SiH3Cl adsorbed on Si-terminated CoSi2(111) precovered with 4.0 (Cp) per nm², 1.49 nm² cell; r2SCAN+rVV10//rev-vdW-DF2 (remark: the same calculation in rev-vdW-DF2 missed its lab check on clean surfaces; the layer has a lower arrangement that the search missed; the clean surface's cell may differ in width); adsorption energy relative to that on the clean surface (positive = destabilized) -0.12 eV
N2O adsorbed on a Rh(111) slab already carrying 2.5 Me-amd per nm², 1.57 nm² cell, Me-amd: N,N'-dimethylacetamidinate; RPBE//rev-vdW-DF2 (remark: the same calculation in rev-vdW-DF2 missed its lab check on clean surfaces; the clean surface's cell may differ in width); adsorption energy relative to that on the clean surface (positive = destabilized) -0.01 eV
SiH3Cl adsorbed on the Si-terminated Mo3Si(110) surface precovered with 8.9 Si atoms/nm², 1.35 nm² cell; optB88-vdW//rev-vdW-DF2 (remark: the same calculation in rev-vdW-DF2 missed its lab check on clean surfaces; it binds differently on the clean surface); adsorption energy relative to that on the clean surface (positive = destabilized) 0.95 eV
Ru(cymene)(tmm) adsorbed on Ru(0001) precovered with 1.9 tmm per nm², 1.59 nm² cell, cymene: p-cymene, tmm: trimethylenemethane; RPBE//rev-vdW-DF2 (remark: the same calculation in rev-vdW-DF2 missed its lab check on clean surfaces; it binds differently on the clean surface); adsorption energy relative to that on the clean surface (positive = destabilized) -0.39 eV
SiH3SiHSiH3 adsorbed on Ru/Si-terminated CsCl-type RuSi(110) precovered with 3.1 PF3 per nm², 0.97 nm² cell; RPBE//rev-vdW-DF2 (remark: the same calculation in rev-vdW-DF2 missed its lab check on clean surfaces; an adsorbate has partly split; an adsorbed state may be short-lived; a bond is so stretched that an adsorbate may be little more than its pieces); adsorption energy relative to that on the clean surface (positive = destabilized) 1.55 eV
NH3(ads) on Ir(111) precovered with cyclopentadienyl (Cp) groups at 1.2 per nm², 1.61 nm² cell; r2SCAN+rVV10//rev-vdW-DF2 (remark: the same calculation in rev-vdW-DF2 missed its lab check on clean surfaces; the clean surface's cell may differ in width); adsorption energy relative to that on the clean surface (positive = destabilized) 0.28 eV
Mo((CH3)3CN)2(N(CH3)2)2 adsorbed on Mo(321) precovered with 7.8 H per nm², 1.67 nm² cell; r2SCAN+rVV10//rev-vdW-DF2 (remark: the same calculation in rev-vdW-DF2 missed its lab check on clean surfaces; an adsorbed state may be short-lived); adsorption energy relative to that on the clean surface (positive = destabilized) 0.58 eV
SiH3N(CH3)2 on Ni/Si-terminated NiSi(111) with 6.9 preadsorbed Cl atoms/nm², 1.16 nm² cell; r2SCAN+rVV10//rev-vdW-DF2 (remark: the same calculation in rev-vdW-DF2 missed its lab check on clean surfaces; an adsorbed state may be short-lived; it may split as it lands); adsorption energy relative to that on the clean surface (positive = destabilized) 0.58 eV